First-principles data

- Zr3Rh2PdZnIn2 [Amm2]: r2SCAN lightness (L*) 79, a* (CIELAB colour) -3, colour coordinate b* 3, C* (CIELAB color) 4
- orthorhombic Ru6WTi5 [#71]: r2SCAN lightness (L*) 81, a* (CIELAB colour) 1, colour coordinate b* -4, C* (CIELAB color) 4
- tungsten aluminium boride MAB phase: r2SCAN lightness (L*) 69, a* (CIELAB colour) 0.00, colour coordinate b* -6, C* (CIELAB color) 6
- tetragonal Al3Ni2Co [#123]: r2SCAN lightness (L*) 68, a* (CIELAB colour) 3, colour coordinate b* -4, C* (CIELAB color) 5